DFT results

At the HISS level, rhombohedral Ti$_2$PS$_2$ [R$\bar{3}$m] shows a calculated band gap of 0.00 eV.
At the DFT-HSE06 level, a (10$\bar{1}$1)-oriented slab of Mg$_2$LaAs$_2$ (about 10 Å thick (on the ordered crystal's own axes)) shows a calculated band gap of 0.00 eV.
At the DFT-HSE06 level, the (100) surface of TlSe-type InGaTe2 [I4/mcm] (16.5 Å film) shows a calculated band gap of 0.51 eV.
According to DFT-HSE06, monoclinic Sc$_2$Ta$_3$C$_4$ [C2/m] has a calculated band gap of 0.00 eV.
At the optB88-vdW level, a (100)-oriented slab of ordered Hf$_{0.5}$Zr$_{0.5}$Zn$_2$ (about 8 Å thick ({11-20} on the underlying hexagonal axes), with Hg for the outermost Zn) shows a calculated band gap of 0.00 eV.
At the DFT-HSE06 level, trigonal LiAg$_3$Lu$_4$Te$_8$ [P$\bar{3}$m1] (remark: doubtful: the cell may not be fully relaxed) shows a calculated band gap of 1.34 eV.
At the N12 level, the (11-20) surface of MgCdSTe [R3m] (8.6 Å film) shows a calculated band gap of 1.79 eV.
At the HSE06+D3(BJ) level, a two-dimensional structure of tetragonal VTe$_4$ [P4/nbm] (1 layer) shows a calculated band gap of 0.00 eV.
According to DFT-r2SCAN, Nb2Ir6AlSi3 [I4mm] has a calculated band gap of 0.00 eV.
At the DFT (LDA) level, SrBe2N2 [I4/mcm] shows a calculated band gap of 1.80 eV.
According to DFT-HSE06, a (100)-oriented surface of tetragonal copper germanide [I4/mmm] (3.7 Å film) has a calculated band gap of 0.00 eV.
According to SCAN+rVV10, orthorhombic CsRb$_3$Pt$_2$Bi$_4$ [Amm2] has a calculated band gap of 0.36 eV.
According to HSE03, a (101)-oriented surface of tetragonal La$_4$PdNi [P4/mcc] (9.5 Å film) has a calculated band gap of 0.00 eV.
At the DFT-r2SCAN level, orthorhombic HfTiRh$_6$In$_4$ [Amm2] shows a calculated band gap of 0.00 eV.
At the DFT-PBEsol level, triclinic Mg$_2$Si$_2$PAs$_3$ [P1] shows a calculated band gap of 1.05 eV.
At the DFT-r2SCAN level, a (100)-oriented surface of tetragonal Zr$_5$Cu$_2$Al [I4/mmm] (8.6 Å film) shows a calculated band gap of 0.00 eV.
According to HSEsol, CrFe3Sb4 [P-3m1] has a calculated band gap of 0.00 eV.
According to DFT-HSE06, monoclinic Zn$_4$Ga [C2/m] has a calculated band gap of 0.00 eV.
At the DFT-HSE06 level, monoclinic MnPSe$_4$ [C2/m] shows a calculated band gap of 0.00 eV.
According to rVV10, a two-dimensional structure of rhombohedral Pt$_3$PdSe$_8$ [R$\bar{3}$m] (1 layer) has a calculated band gap of 0.80 eV.
According to DFT-r2SCAN, the (010) surface of Ti2V3Si4 [P21/c] (12.8 Å film) has a calculated band gap of 0.00 eV.
At the HSEsol level, a (100)-oriented surface of tetragonal magnesium sulfate [I$\bar{4}$] (13.1 Å film) shows a calculated band gap of 6.66 eV.
According to HISS, a (100)-oriented surface of monoclinic PtPdZn$_4$ [C2/m] (12.2 Å film) has a calculated band gap of 0.00 eV.
At the evGW0@r²SCAN level, hexagonal B$_6$P$_5$N [P$\bar{6}$2m] shows a calculated band gap of 1.02 eV.